Calculated properties

formula	symmetry	case	method	result	measured
PbFCl-type neodymium oxychloride	-	-	r²SCAN	density 5.82 g/cm³; energy above competing phases -192 meV/atom	-
lithium oxychloride (Li3OCl)	R-3m	-	r²SCAN	density 1.90 g/cm³; energy above competing phases 140 meV/atom; cohesive energy 3.65 eV/atom	-
LiMg2MnH6	R-3	no spin	r²SCAN	density 2.62 g/cm³; cohesive energy 2.49 eV/atom	-
tetragonal dysprosium niobate	-	-	r²SCAN	density 7.18 g/cm³; energy above competing phases -115 meV/atom	-
tungsten carbide (WC)	Fm-3m	-	r2SCAN+rVV10	density 15.73 g/cm³; energy above competing phases 495 meV/atom; cohesive energy 7.76 eV/atom; states at Fermi level 0.49 per eV per atom	WC (P-6m2): cohesive energy 376 kcal/mol; WC (hexagonal, P-6m2): density 15.5 g/cm³
La2Br3Cl3	P-6	-	r2SCAN+D3	density 4.54 g/cm³; energy above competing phases -2 meV/atom	-
KCoS2	P4/nmm	-	GGA-PBE	density 3.00 g/cm³; energy above competing phases 119 meV/atom; cohesive energy 3.59 eV/atom; states at Fermi level 0.32 per eV per atom	-
RbI5	Cc	treated as non-magnetic	r2SCAN+rVV10	density 4.31 g/cm³; cohesive energy 1.91 eV/atom	-
RaPtP	P213	-	r²SCAN	density 10.11 g/cm³; energy above competing phases 22 meV/atom; cohesive energy 4.62 eV/atom; states at Fermi level 0.31 per eV per atom	-
LiP	P21/c	-	r²SCAN	density 2.01 g/cm³; energy above competing phases -8 meV/atom; cohesive energy 3.09 eV/atom	density 2.022 g/cm³ (LiAs type, single crystal, X-ray density, X-ray diffraction)
magnesium metastannate (MgSnO3)	Pnma	-	r²SCAN	density 5.78 g/cm³; energy above competing phases 74 meV/atom; cohesive energy 4.94 eV/atom	-
Lu2ThZrSb2	P2221	-	r2SCAN+rVV10	density 9.62 g/cm³; cohesive energy 5.30 eV/atom; states at Fermi level 0.491 per eV per atom	-